Calculated properties

## cubic SrTiO<sub>3</sub> [Pm-3m]
GW (G0W0@PBE) results
calculated band gap: 3.31 eV
experiment: band gap 3.3 eV (cubic perovskite, indirect, approximate)

## Ge4As2BrI [Cm]
RPBE results
calculated band gap: 0.00 eV

## monoclinic LuScSi<sub>2</sub>O<sub>7</sub> [C2]
rSCAN results
calculated band gap: 5.27 eV

## tetragonal mercury zinc selenide Hg<sub>4</sub>ZnSe<sub>5</sub> [I-4m2]
Stillinger-Weber (force field) results
remark: without LO-TO splitting
highest zone-center phonon frequency: 301 cm⁻¹